First-principles data

Crystal; Symmetry; System; Functional; Remark; ⁹¹Zr nuclear quadrupole coupling constant (NQCC) [MHz]; Spin-up minus spin-down electron count in the atom's Voronoi cell [electrons]
monoclinic zirconium oxide; No. 14; pair made of a La atom occupying a Zr lattice site and an Y atom occupying a Zr lattice site, charge -1, spin 1/2, about C1 symmetry, nucleus: Zr with 7 O at 2.04 to 2.34 Å, 4.02 Å from the atom with the most spin; PBEsol on HSE06 geometries; this charge is never the stable one; 28.7; 0.007